DFT results

compound; symmetry; functional; remark; ΔH_f [eV per atom]
K₅Ag₃; P3m1, trigonal; PET-OMat-S (machine-learned potential); -; 0.09
Sn₂Si₆C₇Ge; P3m1, trigonal; MACE-MPA-0 (machine-learned potential); -; 0.19
RuNbO₄; Cmmm, orthorhombic; DFT (r2SCAN); doubtful: it includes the strain energy of another functional's geometry; -1.96
In₅GaAsBi₅; Pmm2, orthorhombic; r2SCAN+D3(BJ); doubtful: it includes the strain energy of another functional's geometry; 0.01